Calculated properties

Compound; Case; Functional; Remark; Result
dissociation of adsorbed CH₃N(CH₃)CH₂CHN(CH₃)CH₃ into adsorbed CH₃N(CH₃)CH₂CHN(CH₂)CH₃ and H on the Al/Co-terminated CoAl(110) surface; -; harmonic transition-state theory on optB88-vdW//rev-vdW-DF2; the same calculation in rev-vdW-DF2 missed its lab check on barriers; "log10(k_1/s⁻¹), forward step, T = 200 °C 9.0; log10(k_1/s⁻¹), forward step, T = 300 °C 9.7; log10(k_1/s⁻¹), forward step, T = 400 °C 10.3; log₁₀(k_−1/s⁻¹), reverse step, per site with θ = 1 for each reacting adsorbate, T = 300 °C 4.5"
OH/H-terminated Si(100)-(2×1) (one of each per dimer, all OH on the same side of the dimer row); Zr atom (bonded to 4 Cl, and to 2 O of the surface) of intact adsorbed ZrCl4, adsorbed at an areal density of 0.85/nm²; r2SCAN+rVV10; -; "Zr-Cl bond length (min) 2.36 Å; length of the longest zirconium–chlorine bond 2.40 Å; length of the shortest bond from zirconium to surface oxygen 2.39 Å; distance from Zr to the farthest surface O atom bonded to it 2.42 Å; height z (z = 0 at the top heavy atom of the adsorbate-free surface) 1.5 Å"
a-Ga-Zn-O (cation ratio Ga:Zn = 1:1); "O atom (bonded to 2 Ga and 1 Zn; 3.58 Å from the defect) at interstitial H (charge -1; as a hydroxyl; nearest metals Zn at 2.3 Å, Ga at 2.3 Å, Ga at 2.5 Å, Ga at 3.2 Å and Zn at 3.3 Å)"; LAK on r2SCAN geometries; "such values missed their lab check; a learned potential made the glass; it may ionize in a larger cell; metals trap two of the electrons, and in HSE06 such forms are almost never as stable as charge +1; includes a lasting rearrangement of the glass"; ¹⁷O NMR quadrupolar coupling parameter C_Q 3.26 MHz
AlH(hfac) adsorbed on Al-terminated θ-CuAl2(001); hfac: hexafluoroacetylacetonate; optB88-vdW//rev-vdW-DF2; the same calculation in rev-vdW-DF2 missed its lab check; ΔE_f (vs. Al(s), H₂O(g), CH₄(g), HF(g), H₂(g)) 5.50 eV
amorphous Ta2O5 with 4.7 OH per nm²; "reaction O-H* + Hf(NMe2)4 → O-Hf(NMe2)3* + HNMe2 (Hf(NMe2)4 = tetrakis(dimethylamido)hafnium) at a full inhibitor layer of trimethoxy(propyl)silane (bound by Si(nPr)(OMe)3 + H* → SiC5H13O2* + CH4O; 1.6 per nm²), less one molecule per cell,, 1.27 nm² cell, gas at 10 Pa"; transition-state theory on optB88-vdW//r2SCAN+rVV10; "not checked against measurements; a higher saddle may lie on the way; an unconfirmed saddle; one patch of a glass that a learned potential made; the slab has a lower form; with estimated vibrations"; "log k_b (base 10, backward reaction, s⁻¹) at 250 °C -0.8; log10 of the reactive sticking probability at 250 °C 0.0"
gaseous RuI(CO)4; name: tetracarbonyliodoruthenium; B2GP-PLYP-D3(BJ)//ωB97X-D3(BJ); "not checked against measurements; probably a little low, as the bonds to iodine come out too short"; "VEA 2.56 eV; anion vertical detachment energy 3.55 eV"
amorphous In-Ga-Zn-O (In:Ga:Zn = 2:1:2); "O atom (bonded to 3 In; 3.63 Å from the defect) at an O vacancy holding two H (charge 0; as two H on metals; the missing O was bonded to 1 In, 1 Ga and 2 Zn; nearest metals Zn at 2.0 Å, Zn at 2.0 Å, Ga at 2.5 Å, In at 2.8 Å and Zn at 3.1 Å)"; HSE06 on r2SCAN geometries; "such values missed their lab check; a learned potential made the glass; includes a lasting rearrangement of the glass"; ¹⁷O NMR quadrupolar coupling parameter C_Q 5.03 MHz
Gd-doped, O-deficient tetragonal HfO₂ (P42/nmc) with Gd on 6.25% of cation sites and compensating vacancies on 1.56% of O sites; on a (001) polar-phase template at 0% epitaxial strain, in its own energetically favored orientation, one Hf₃₀Gd₂O₆₃ quasirandom configuration; LDA; "the same calculation in r2SCAN+rVV10 missed its lab check; the tetragonal cell is distorted, and is tetragonal only on average"; "tr(ε^S)/3 (static, relative) 30.5; static κ normal to the film at fixed strain, in-plane fourfold axis 32.3; lowest eigenvalue of the clamped static dielectric tensor 22.2; intermediate principal value of the clamped static dielectric tensor 29.8; highest principal static k value at fixed strain 39.4"
bare Cu(111) versus methylated amorphous SiO2 (a model of SiOCH), with 2.8 Si-CH3 and 1.4 OH per nm²; "initial uptake of bis(ethylcyclopentadienyl)ruthenium after the inhibitor aniline (100 Pa; a layer with a one-molecule gap in each cell wherever it stays), precursor at 10 Pa"; transition-state theory on optB88-vdW//r2SCAN+rVV10 (no better than guessing on published processes); "r2SCAN+rVV10 missed its lab check on sticking probabilities; first steps on ideal surfaces, not a film's selectivity; one patch of a glass that a learned potential made; the limits are for a further step that takes 1 s or no time; the slab may have a lower form; this approach missed its lab check on selectivity; uptake on Cu(111) is rough; uptake on SiOCH is rough"; "lower bound on log10(r_uptake on Cu(111) / r_uptake on SiOCH) at 150 °C 9.4; lower bound on log10(r_uptake on Cu(111) / r_uptake on SiOCH) at 250 °C 9.8; lower bound on log10(r_uptake on Cu(111) / r_uptake on SiOCH) at 350 °C 7.6; upper bound of log_10(r_Cu(111)/r_SiOCH), r = uptake rate, at 150 °C 18.1; upper bound of log_10(r_Cu(111)/r_SiOCH), r = uptake rate, at 250 °C 13.2; upper bound of log_10(r_Cu(111)/r_SiOCH), r = uptake rate, at 350 °C 10.4"
Nb substituting for W in free-standing monolayer 2H-WSe₂; -; HSE06; "depends on the cell's size; not checked against measurements"; formation energy for q = 0, chemical potentials from bcc Nb and bcc W -0.88 eV
P-substituted 2H-WSe₂ (P63/mmc, 1.56% of Se replaced, N_P = 5.0×10²⁰ cm⁻³); bulk layered host at its undoped r2SCAN+rVV10 lattice constants, regularly spaced neutral dopants, without spin-orbit effects; r2SCAN on r2SCAN+rVV10 geometries; "not checked against measurements; the sampled k-points may miss some valleys"; Fermi level position below the valence band maximum of the undoped host at the same hole concentration with a jellium background 0.257 eV
gas-phase reaction TaF4Br → TaF4 + Br; -; ωB97M-V//PBE0-D3(BJ); -; "bond-breaking enthalpy at 298 K 330.2 kJ/mol; free energy change ΔG for the reaction at 298 K, 1 bar 290 kJ/mol; free energy change ΔG for the reaction at 500 K, 1 bar 262 kJ/mol; free energy change ΔG for the reaction at 700 K, 1 bar 234 kJ/mol"